| formula | space group | functional | remark | lattice constant a [Å] | lattice constant b [Å] | lattice constant c [Å] | density [g/cm³] | mean distance to the nearest neighbour [Å] | β of the conventional cell [°] |
|---|---|---|---|---|---|---|---|---|---|
| CoLi2Mn2O8 | C2/m | GGA-PBEsol | doubtful | 9.649 | 5.596 | 5.895 | 3.966 | 1.852 | 125.2 |